crystal  system  functional  remark  result
bare WC(0001), ending in W  reaction MoOCl4 → MoOCl3* + Cl*, 0.88 nm² cell  optB88-vdW//r2SCAN+rVV10  not checked against measurements  reaction energy (from the separated reactants to the adsorbed products) -5.93 eV
a-SiO₂ with an OH site density of 4.1 sites/nm²  reaction [C2H3O2]* + HfCp(NMe2)3 → NMe2* + [C2H3O2]Hf(C5H5)(NMe2)2 (HfCp(NMe2)3 = (cyclopentadienyl)tris(dimethylamido)hafnium) at a full inhibitor layer of acetic acid (bound by AcOH + OH* → C2H3O2* + H2O; 3.4 per nm²), 1.45 nm² of surface per supercell  r2SCAN+rVV10  not checked against measurements; one patch of a glass that a learned potential made; the separated products may be too high; the slab has a lower form  reaction energy (from the separated reactants to the separated products) -0.44 eV
reaction of adsorbed MoCl₅ with adsorbed SiH₃ to form adsorbed MoCl₄ and SiH₃Cl on Mo(110)  -  rev-vdW-DF2  this method puts whole depositions too far uphill  reaction energy (each species adsorbed separately) -0.37 eV
Cl atom transfer from adsorbed CoCl₂ to the Si-terminated CoSi₂(111) surface, leaving CoCl*  -  optB88-vdW//rev-vdW-DF2  this method puts whole depositions too far uphill  reaction energy (each species adsorbed separately) -0.04 eV
H-transfer step from adsorbed N₂H₄ to the Ru(101̄1) surface, N₂H₄* → NH₂NH* + H*  -  rev-vdW-DF2  not checked against measurements  reaction energy (each species adsorbed separately) -0.89 eV
fluorinated silicate glass (SiOF) containing 7 at.% F (Si₃₆F₈O₆₈ cell)  reaction Si-O + HF → Si-F + H-O of one molecule with one Si-O bond, at one Si–O bond (1.62 Å) chosen for its low-lying transition state, where the attacked Si has 1 F and 3 O neighbors and the leaving O has 2 Si neighbors and a bond angle of 122°  r2SCAN on r2SCAN+rVV10 geometries  the same calculation in r2SCAN+rVV10 missed its lab check on reaction energies; the glass is a bond-switching model; the attacked bond doesn't fully break  reaction energy (from the free gas and the empty glass, negative if favourable) -0.06 eV
a-HfO₂ with an OH site density of 6.7 sites/nm²  reaction O-H* + Hf(MeCp)2Me(OMe) → O-Hf(MeCp)2(OMe)* + CH4 (Hf(MeCp)2Me(OMe) = methoxo(methyl)bis(methylcyclopentadienyl)hafnium) at a full inhibitor layer of acetic acid (bound by AcOH + OH* → C2H3O2* + H2O; 6.7 per nm²), less one molecule per cell,, 1.19 nm² of surface per supercell  ωB97M-V//r2SCAN+rVV10  not checked against measurements; a surface atom is drawn up, over an unknown barrier; one patch of a glass that a learned potential made  reaction energy (from the separated reactants to the adsorbed products) -1.62 eV; reaction energy (from the separated reactants to the separated products) -1.41 eV
reaction Mo(N(CH3)2)2(NH2)* → Mo(N(CH3)2)(NH2)* + N(CH3)2* on Mo/N-terminated β-Mo2N(001)  -  optB88-vdW//rev-vdW-DF2  this method puts whole depositions too far uphill  reaction energy (each species adsorbed separately) -0.10 eV
TaF₅* + SiH₃* → TaF₄* + SiH₃F* step on the (101̄2) surface of TaSi₂ with Si termination  -  rev-vdW-DF2  this method puts whole depositions too far uphill  reaction energy (each species adsorbed separately) -0.38 eV
amorphous Si3N4 with 4.3 NH2 and 4.3 NH per nm²  reaction N-H* + Ru(cymene)(chd) → N-Ru(cymene)(chd·H)* (Ru(cymene)(chd) = (1,3-cyclohexadiene)(p-cymene)ruthenium), 1.16 nm² cell  r2SCAN+rVV10  not checked against measurements; its edge-sharing tetrahedra may be unusually reactive; one patch of a glass that a learned potential made; the slab has a lower form  reaction energy (from the separated reactants to the adsorbed products) -0.17 eV
reaction cyclo[C(CH)CHCHCHCH]* → cyclo[CCHCHCHCH]* + CH* on Ni-terminated δ-Ni2Si(100) (axes b < a < c)  -  r2SCAN+rVV10//rev-vdW-DF2  not checked against measurements  reaction energy (each species adsorbed separately) 0.86 eV
elementary step SiHF* → SiH* + F* over the silicon-terminated (021) facet of C49-phase TiSi₂ (axis convention a < c < b)  -  rev-vdW-DF2  not checked against measurements  reaction energy (each species adsorbed separately) -0.27 eV
H elimination from cyclo[CH₂CH₂CH₂CH₂CH₂]* to give cyclo[CH₂CH₂CH₂CH₂CH]* + H* on the Si-terminated (112) face of tetragonal MoSi₂  -  r2SCAN+rVV10//rev-vdW-DF2  not checked against measurements  reaction energy (each species adsorbed separately) -0.96 eV
the reaction CH3N(CH3)CH2C(CH3)(O)O* + O* → CH3N(CH2)CH2C(CH3)(O)O* + OH* on Cu(111)  -  RPBE//rev-vdW-DF2  not checked against measurements  reaction energy (each species adsorbed separately) 0.10 eV
reaction Cu(dmap)2* + H* → Cu(dmap)* + Hdmap* on Al-terminated θ-CuAl2(001)  Hdmap: 1-dimethylamino-2-propanol, dmap: 1-dimethylamino-2-propoxide  optB88-vdW//rev-vdW-DF2  this method puts whole depositions too far uphill  reaction energy (each species adsorbed separately) 0.29 eV
Rh(CH₂CHCH₂)(ad) + O(ad) → Rh(ad) + CH₂CHCH₂O(ad) on Rh(111)  -  RPBE//rev-vdW-DF2  this method puts whole depositions too far uphill  reaction energy (each species adsorbed separately) 1.27 eV
surface reaction W(C₂H₅)F₂_ads → WF₂_ads + C₂H₅_ads over W(110)  -  optB88-vdW//rev-vdW-DF2  this method puts whole depositions too far uphill  reaction energy (each species adsorbed separately) -0.27 eV
reaction Al(CH3)(Cp)* → Al(CH3)* + (Cp)* on Al/Rh-terminated RhAl(110)  -  optB88-vdW//rev-vdW-DF2  this method puts whole depositions too far uphill  reaction energy (each species adsorbed separately) -0.05 eV
Si(001)-(2×1):H with a single Sn atom directly beneath the reaction site  reaction H* + H* → H2(g) (recombinative desorption) at the two atoms of one dimer (Si-H and Si-H), slab model with a 2.36 nm² lateral cell  HSE06-D3(BJ)//r2SCAN+rVV10  not checked against measurements  reaction energy (to the separated products) 2.13 eV; reaction energy (to the adsorbed products, before desorption) 2.05 eV; desorption energy of the gaseous product 0.08 eV
decomposition of adsorbed COOH to adsorbed CO₂ and adsorbed H on the nitrogen-terminated (101̄1) face of ε-TaN  -  rev-vdW-DF2  not checked against measurements  reaction energy (each species adsorbed separately) -1.15 eV
clean GaSb (110) facet  reaction In (adatom) + Ga (top layer) → In (top layer) + Ga (adatom) (an adatom's exchange into the top layer), slab model with a 1.58 nm² lateral cell  HSE06-D3(BJ)//r2SCAN+rVV10  not checked against measurements  reaction energy 0.30 eV
N(CH₃)₂* ⟶ CH₃NCH₂* + H* at the Si-terminated (011) facet of IrSi (lattice constants b < a < c)  -  rev-vdW-DF2  not checked against measurements  reaction energy (each species adsorbed separately) 0.29 eV
reaction Ti(N(CH3)2)* + H* → Ti* + HN(CH3)2* on N/Ti-terminated TiN(100)  -  r2SCAN+rVV10//rev-vdW-DF2  this method puts whole depositions too far uphill  reaction energy (each species adsorbed separately) 1.00 eV
reaction Ir(MeCp)(cod)* → Ir(cyclo[C(CH2)CHCHCHCH])(cod)* + H* on Ir(111)  cod: 1,5-cyclooctadiene  r2SCAN+rVV10//rev-vdW-DF2  this method puts whole depositions too far uphill  reaction energy (each species adsorbed separately) -3.22 eV